When monolayer NbOCl2 (NbOI2 type) (under +1% biaxial strain, relaxed from a polar initial structure) is calculated with r2SCAN meta-GGA (remark: not checked against measurements), the lattice constant along the metal-oxygen chain axis is 3.920 Å, the lattice constant along the halogen-bridged axis is 6.780 Å, the thickness measured from the bottom atomic plane to the top atomic plane is 3.88 Å, the metal dimerization (long minus short metal-metal distance across the halogen bridges) is 0.865 Å, the 2D in-plane polarization Pin is 184 pC/m and the mean effective charge of a metal cation over its polar off-centre shift is 9.3 e.
We ran r2SCAN meta-GGA on monolayer NbOBr2 (NbOI2 type) (at -2% strain along the halogen-bridged axis with the other axis held, relaxed from a polar start) (remark: not checked against measurements) and found that its lattice constant along the metal-oxygen chain axis is 3.885 Å, its lattice constant along the halogen-bridged axis is 6.892 Å, its thickness measured from the bottom atomic plane to the top atomic plane is 4.23 Å, its metal dimerization (long minus short metal-metal distance across the halogen bridges) is 0.950 Å, its 2D in-plane polarization Pin is 150 pC/m and its mean effective charge of a metal cation over its polar off-centre shift is 9.6 e.